We ran hybrid DFT (HSE06) on a neutral O vacancy (next to 1 Ta and 2 V) in VTaO4 [P2/c] (24-atom cell) and found that its calculated E_LUMO − E_HOMO is 1.192 eV, its total spin moment per cell is 8 μ_B and its maximum local spin moment is 1.710 μ_B.
We ran hybrid DFT (HSE06) on Hg3SeTe2 [P3m1] and found that its calculated E_LUMO − E_HOMO is 0.075 eV.
We ran HISS on N on the O site (site 4 of 5) in ordered Y2Hf0.5Zr0.5O5 [P-1, no. 2] (on 1 of 20 sublattice sites) and found that its calculated E_LUMO − E_HOMO is 3.697 eV, its total spin moment per cell is 1 μ_B and its maximum local spin moment is 0.731 μ_B.
We ran DFT (r2SCAN) on Pb on the Cu site (site 1 of 2) in enargite-type Cu3PSe4 (on 1 of 12 sublattice sites) and found that its calculated E_LUMO − E_HOMO is 0.000 eV.
We ran r2SCAN+D4 on Cd6Hg12Zn3Te19I2 [Cm] (close pair) and found that its calculated E_LUMO − E_HOMO is 0.000 eV.
We ran hybrid DFT (HSE06) on Bi on the vanadium site in MgVO3 [Cmcm, no. 63] (on 1 of 8 sublattice sites) and found that its calculated E_LUMO − E_HOMO is 2.752 eV, its total spin moment per cell is 6 μ_B and its maximum local spin moment is 1.031 μ_B.
We ran HSE06+D3(BJ) on InSb2Se3 [P-3m1] and found that its calculated E_LUMO − E_HOMO is 0.000 eV.
When a neutral As antisite on the Sb site in In3As2Sb [P6_3mc, no. 186] (36-atom supercell) is calculated with vdW-DF-cx, the calculated E_LUMO − E_HOMO is 0.000 eV.
We ran DSH on a neutral H-site vacancy in KSrRhH6 [F-43m, no. 216] (36-atom supercell) and found that its calculated E_LUMO − E_HOMO is 2.961 eV, its total spin moment per cell is 1 μ_B and its maximum local spin moment is 0.286 μ_B.
When a neutral S-site vacancy (site 2 of 3) in ordered PbSn2S1.5Se1.5 [P3m1, no. 156] (36-atom supercell) is calculated with HSEsol, the calculated E_LUMO − E_HOMO is 0.000 eV.
We ran hybrid DFT (HSE06) on P substituting for S (site 3 of 4) in Mg3Zn3S4Se2 [P3m1] (6.25% P) and found that its calculated E_LUMO − E_HOMO is 0.000 eV.
We ran DFT (PBEsol) on a neutral Zr-site vacancy (site 1 of 2) in Zr2TiGeO8 [P1, no. 1] (36-atom supercell) and found that its calculated E_LUMO − E_HOMO is 0.273 eV.
When PbSe2 [I4/mcm, no. 140] is calculated with WC, the calculated E_LUMO − E_HOMO is 0.000 eV.
We ran DFT (LDA) on Cd on the Au site in AuCuF6 [R-3, no. 148] (on 1 of 4 sublattice sites) and found that its calculated E_LUMO − E_HOMO is 0.000 eV.
When Re on the Zn site in chalcopyrite ZnGeAs2 (on 1 of 8 sublattice sites) is calculated with WC, the calculated E_LUMO − E_HOMO is 0.000 eV.
When a neutral Sn antisite on the Si site (site 1 of 3) in ordered Sn0.4375Ge0.375Si0.1875 [Pm, no. 6] (32-atom supercell) is calculated with hybrid DFT (HSE06), the calculated E_LUMO − E_HOMO is 0.000 eV.
We ran DD-RSH-CAM on Mn on the Fe site in NaLa2FeO6 [R-3, no. 148] (on 1 of 4 sublattice sites) and found that its calculated E_LUMO − E_HOMO is 0.861 eV, its total spin moment per cell is 11 μ_B and its maximum local spin moment is 3.659 μ_B.
We ran r2SCAN+D4 on a neutral La-site vacancy in BaLaNO [Pca2_1, no. 29] (32-atom supercell) and found that its calculated E_LUMO − E_HOMO is 0.251 eV.
When Bi substituting for Sn in CdSnO3 [P21/m] (1 in 6) is calculated with r2SCAN0, the calculated E_LUMO − E_HOMO is 1.213 eV, the total spin moment per cell is 1 μ_B and the maximum local spin moment is 0.182 μ_B.
When Li on the In site in wurtzite InN (on 1 of 18 sublattice sites) is calculated with DFT (r2SCAN) (remark: doubtful: the moment doesn't fit the electron count, so bands are partly filled on this k-mesh), the calculated E_LUMO − E_HOMO is 0.000 eV.
We ran vdW-DF2 on Sb on the Zn site in stannite Cu2ZnGeSe4 (on 1 of 4 sublattice sites) and found that its calculated E_LUMO − E_HOMO is 0.000 eV.
When a sheet of HfTi2Te6 is calculated with hybrid DFT (HSE06), the calculated E_LUMO − E_HOMO is 0.000 eV.
We ran hybrid DFT (HSE06) on Hg substituting for Al in Ti3Al [P63/mmc] (1 in 12) and found that its calculated E_LUMO − E_HOMO is 0.000 eV.
When a neutral In-site vacancy (site 3 of 6) in In6GaP5As2 [Cm, no. 8] (42-atom supercell) is calculated with DFT (PBEsol), the calculated E_LUMO − E_HOMO is 0.000 eV.
We ran HSE06+D3(BJ) on a neutral N interstitial in As [P-3m1, no. 164] (36-atom supercell) and found that its calculated E_LUMO − E_HOMO is 0.000 eV.
We ran DFT (PBEsol) on Sn on the P site (next to 2 Nb and 4 Ta) in ordered Ta0.5Nb0.5As0.5P0.5 [P1, no. 1] (on 1 of 12 sublattice sites) and found that its calculated E_LUMO − E_HOMO is 0.000 eV.
When a neutral Pb antisite on the Te site (site 4 of 4) in Pb6SSeTe4 [P1, no. 1] (36-atom supercell) is calculated with DFT (PBEsol), the calculated E_LUMO − E_HOMO is 0.000 eV.
When Pd on the In site in hexagonal InGaO3 (on 1 of 8 sublattice sites) is calculated with hybrid DFT (HSE06), the calculated E_LUMO − E_HOMO is 1.986 eV, the total spin moment per cell is 1 μ_B and the maximum local spin moment is 0.630 μ_B.
We ran DFT (PBEsol) on WMo2Cr [F-43m] and found that its calculated E_LUMO − E_HOMO is 0.000 eV.
We ran DFT (r2SCAN) on a neutral Cl vacancy in Zr2Br5Cl [Amm2] (32-atom cell) and found that its calculated E_LUMO − E_HOMO is 0.000 eV.
We ran DFT (PBEsol) on a neutral In-site vacancy (site 8 of 8) in ordered InP0.375As0.25Sb0.375 [Cm, no. 8] (48-atom supercell) and found that its calculated E_LUMO − E_HOMO is 0.000 eV.
We ran DFT (LDA) on Al on the Hg site in ordered Cd0.5Hg0.5Se0.25Te0.75 [P-4m2, no. 115] (x_Al = 25%) and found that its calculated E_LUMO − E_HOMO is 0.000 eV.